Computed values

orthorhombic CuPt2 (Cmcm, #63), (100)-oriented surface, 5.6 Å thick film by SevenNet-l3i5 (machine-learned potential) -> E_surf 1.59 J/m2
monoclinic SnGeBi2Se5 (Cm, #8), (010)-oriented surface, 8.7 Å thick film by HISS+SOC (remark: doubtful: it includes the strain energy of another functional's geometry) -> E_surf 0.19 J/m2
monoclinic double perovskite NbInSr2O6, (010)-oriented surface, 5.8 Å thick film by MACE-MPA-0 (machine-learned potential) -> E_surf 0.86 J/m2
monoclinic Ti5ZrC6 (C2/m, #12), (010)-oriented surface, 4.6 Å thick film by PET-MAD-S 1.6 (machine-learned potential) -> E_surf 4.00 J/m2
rhombohedral In2Mg2Sr2Ba (R-3m, #166), (11-20)-oriented surface, 10.4 Å thick film by SG4 (remark: doubtful: it includes the strain energy of another functional's geometry) -> E_surf 0.66 J/m2
orthorhombic W6NbTa5 (Immm, #71), (001)-oriented surface, 6.8 Å thick film by DFT (PBEsol) -> E_surf 3.25 J/m2
cubic InNb4Te4Se4 (F-43m, #216), (001)-oriented surface, 11.0 Å thick film by HSE06 hybrid DFT (remark: doubtful: it includes the strain energy of another functional's geometry) -> E_surf 0.17 J/m2
Cd4HgS4Te (Imm2), (010) surface, 8.5 Å film by DFT-LDA (remark: doubtful: it includes the strain energy of another functional's geometry) -> E_surf 0.45 J/m2
GaAl3AsSb3 (P3m1), (11-20) surface, 4.3 Å film by r2SCAN+SOC (remark: doubtful: it includes the strain energy of another functional's geometry) -> E_surf 0.48 J/m2
trigonal Mo5Ta (P-3m1, #164), (10-10)-oriented surface, 7.7 Å thick film by r2SCAN meta-GGA -> E_surf 3.26 J/m2
Rb3TaSe2Po2 (Fmm2), (110) surface, 21.2 Å film by TPSS (remark: doubtful: it includes the strain energy of another functional's geometry) -> E_surf 0.12 J/m2
tetragonal Ga4V2Sc (I4/mmm, #139), (101)-oriented surface, 8.0 Å thick film by DFT (PBEsol) -> E_surf 1.74 J/m2